DFT results

According to HSE06, a (010)-oriented surface of AgNi2GaF8 (space group Cmmm, no. 65) (10.1 Å film) has a net spin moment of 0.33 μB per atom. According to HSE06, a (100)-oriented surface of HoCuS2 (space group Pnma, no. 62) (6.7 Å film) (remark: not the ground state) has a net spin moment of 1.00 μB per atom. According to r2SCAN, a (100)-oriented surface of Ni5Sn (space group Cmmm, no. 65) (5.5 Å film) has a net spin moment of 0.32 μB per atom. At the MS-B86bl level, the (110) surface of MnAgAl2 (space group P4/mmm) (9.8 Å film) shows a net spin moment of 0.73 μB per atom.